Simulation summary

We ran r²SCAN+rVV10 on RbKNa$_{2}$I$_{4}$ [P2/m] and found that its CBM effective mass is 0.32 m0.